TaZr2Co2N5 in P-1, triclinic was studied in r2SCAN, where its magnetization M equals 0.00 Bohr magnetons per atom. IrMgPb2O6 in C2/m, monoclinic was studied in HSE06, where its formation enthalpy equals -1.20 eV per atom.